First-principles data

transition-state theory on ωB97M(2)//PBE0-D3(BJ) gives the gas-phase reaction MoCp2H2 + NH3 → MoCp2H(NH2) + H2 (remark: not checked against measurements; the barrier from the reactants' complex may be much higher) a base-10 logarithm of the per-molecule reaction rate in s⁻¹ at 200 °C and p(co-reactant) = 100 Pa of -27.6, a base-10 logarithm of the per-molecule reaction rate in s⁻¹ at 300 °C and p(co-reactant) = 100 Pa of -22.2 and a base-10 logarithm of the per-molecule reaction rate in s⁻¹ at 400 °C and p(co-reactant) = 100 Pa of -18.4.

transition-state theory on PBE0-D3(BJ) predicts that the gas-phase reaction MoF5 + SiH4 → MoHF4 + SiH3F (remark: not checked against measurements) has a base-10 logarithm of the per-molecule reaction rate in s⁻¹ at 200 °C and p(co-reactant) = 100 Pa of -2.8, a base-10 logarithm of the per-molecule reaction rate in s⁻¹ at 300 °C and p(co-reactant) = 100 Pa of -1.9 and a base-10 logarithm of the per-molecule reaction rate in s⁻¹ at 400 °C and p(co-reactant) = 100 Pa of -1.2.

transition-state theory on ωB97M(2)//PBE0-D3(BJ) gives the gas-phase reaction WCl4 + SiH4 → WHCl3 + SiH3Cl (remark: not checked against measurements; oxidative addition wasn't searched) a base-10 logarithm of the per-molecule reaction rate in s⁻¹ at 200 °C and p(co-reactant) = 100 Pa of -5.5, a base-10 logarithm of the per-molecule reaction rate in s⁻¹ at 300 °C and p(co-reactant) = 100 Pa of -3.9 and a base-10 logarithm of the per-molecule reaction rate in s⁻¹ at 400 °C and p(co-reactant) = 100 Pa of -2.7.

transition-state theory on ωB97M(2)//PBE0-D3(BJ) predicts that the gas-phase reaction MoO2Br2 + NH3 → MoO2Br(NH2) + HBr (remark: not checked against measurements; the barrier from the reactants' complex may be much higher) has a base-10 logarithm of the per-molecule reaction rate in s⁻¹ at 200 °C and p(co-reactant) = 100 Pa of -6.4, a base-10 logarithm of the per-molecule reaction rate in s⁻¹ at 300 °C and p(co-reactant) = 100 Pa of -4.8 and a base-10 logarithm of the per-molecule reaction rate in s⁻¹ at 400 °C and p(co-reactant) = 100 Pa of -3.7.

transition-state theory on ωB97M(2)//PBE0-D3(BJ) gives the gas-phase reaction HfCp(NMe2)3 + H2O → Hf(NMe2)3(OH) + CpH (remark: not checked against measurements; the barrier from the reactants' complex may be much higher) a base-10 logarithm of the per-molecule reaction rate in s⁻¹ at 200 °C and p(co-reactant) = 100 Pa of -6.8, a base-10 logarithm of the per-molecule reaction rate in s⁻¹ at 300 °C and p(co-reactant) = 100 Pa of -5.2 and a base-10 logarithm of the per-molecule reaction rate in s⁻¹ at 400 °C and p(co-reactant) = 100 Pa of -4.1.

transition-state theory on PBE0-D3(BJ) gives the gas-phase reaction Ti(C5Me5)(OMe)3 + NH3 → Ti(NH2)(OMe)3 + C5Me5H (remark: not checked against measurements; the barrier from the reactants' complex may be much higher) a base-10 logarithm of the per-molecule reaction rate in s⁻¹ at 200 °C and p(co-reactant) = 100 Pa of -12.4, a base-10 logarithm of the per-molecule reaction rate in s⁻¹ at 300 °C and p(co-reactant) = 100 Pa of -9.8 and a base-10 logarithm of the per-molecule reaction rate in s⁻¹ at 400 °C and p(co-reactant) = 100 Pa of -8.0.

transition-state theory on ωB97M(2)//PBE0-D3(BJ) gives the gas-phase reaction AlF3 + H2S → AlF2(SH) + HF (remark: not checked against measurements; the saddle lies below the separated products; the barrier from the reactants' complex may be much higher) a base-10 logarithm of the per-molecule reaction rate in s⁻¹ at 200 °C and p(co-reactant) = 100 Pa of 0.3, a base-10 logarithm of the per-molecule reaction rate in s⁻¹ at 300 °C and p(co-reactant) = 100 Pa of 1.5 and a base-10 logarithm of the per-molecule reaction rate in s⁻¹ at 400 °C and p(co-reactant) = 100 Pa of 2.4.

transition-state theory on CCSD(T)//ωB97M-V predicts that the gas-phase reaction NiCl2 + H2 → NiHCl + HCl (remark: not checked against measurements; the saddle lies below the separated products; the program warned about an electronic state; a large T1 diagnostic; oxidative addition wasn't searched) has a base-10 logarithm of the per-molecule reaction rate in s⁻¹ at 200 °C and p(co-reactant) = 100 Pa of -6.0, a base-10 logarithm of the per-molecule reaction rate in s⁻¹ at 300 °C and p(co-reactant) = 100 Pa of -4.0 and a base-10 logarithm of the per-molecule reaction rate in s⁻¹ at 400 °C and p(co-reactant) = 100 Pa of -2.5.

transition-state theory on ωB97M(2)//PBE0-D3(BJ) gives the gas-phase reaction SnF4 + NH3 → SnF3(NH2) + HF (remark: not checked against measurements; the saddle lies below the separated products; the reactants first form a complex; the barrier from the reactants' complex may be much higher) a base-10 logarithm of the per-molecule reaction rate in s⁻¹ at 200 °C and p(co-reactant) = 100 Pa of 2.9, a base-10 logarithm of the per-molecule reaction rate in s⁻¹ at 300 °C and p(co-reactant) = 100 Pa of 2.9 and a base-10 logarithm of the per-molecule reaction rate in s⁻¹ at 400 °C and p(co-reactant) = 100 Pa of 2.9.

transition-state theory on CCSD(T)//PBE0-D3(BJ) predicts that the gas-phase reaction Mo(MeCp)(CO)2(NO) + H2 → MoH(CO)2(NO) + MeCpH (remark: not checked against measurements; the saddle lies below the separated products; oxidative addition wasn't searched) has a base-10 logarithm of the per-molecule reaction rate in s⁻¹ at 200 °C and p(co-reactant) = 100 Pa of -24.7, a base-10 logarithm of the per-molecule reaction rate in s⁻¹ at 300 °C and p(co-reactant) = 100 Pa of -18.5 and a base-10 logarithm of the per-molecule reaction rate in s⁻¹ at 400 °C and p(co-reactant) = 100 Pa of -14.8.

transition-state theory on CCSD(T)//PBE0-D3(BJ) predicts that the gas-phase reaction Sn(OMe)4 + H2O → Sn(OH)(OMe)3 + MeOH (remark: not checked against measurements; the saddle lies below the separated products; the reactants first form a complex; the barrier from the reactants' complex may be much higher) has a base-10 logarithm of the per-molecule reaction rate in s⁻¹ at 200 °C and p(co-reactant) = 100 Pa of 2.9, a base-10 logarithm of the per-molecule reaction rate in s⁻¹ at 300 °C and p(co-reactant) = 100 Pa of 2.8 and a base-10 logarithm of the per-molecule reaction rate in s⁻¹ at 400 °C and p(co-reactant) = 100 Pa of 2.7.

transition-state theory on CCSD(T)//PBE0-D3(BJ) gives the gas-phase reaction Pt(MeCp)Me3 + SiH4 → Pt(MeCp)HMe2 + SiH3Me (remark: not checked against measurements; oxidative addition wasn't searched) a base-10 logarithm of the per-molecule reaction rate in s⁻¹ at 200 °C and p(co-reactant) = 100 Pa of -17.5, a base-10 logarithm of the per-molecule reaction rate in s⁻¹ at 300 °C and p(co-reactant) = 100 Pa of -14.1 and a base-10 logarithm of the per-molecule reaction rate in s⁻¹ at 400 °C and p(co-reactant) = 100 Pa of -11.7.